Computed values

Crystal & Symmetry & Theory & Remark & Electron effective mass m* [m₀] \\
\hline
Cd4S3Te & Cm & PBEsol+D3(BJ) & - & 0.09 \\
Al4GaNAs4 & I-4 & MVS & doubtful & 0.31 \\
Pb5SnS4Se2 & P-3m1 & mTASK & - & 0.22 \\
MgCdZn4O6 & P3m1 & DFT-PBEsol & - & 0.15 \\
NaSrGaF6 & P312 & MS-PBEl & - & 0.60 \\
Rb2TaSI5 & I4mm & DFT-r2SCAN & doubtful & 0.95 \\
Mg3CdO4 & R-3m & rSCAN & - & 0.40 \\
Ca2SiSe2S2 & Cc & r²SCAN+D3(BJ) & - & 0.64 \\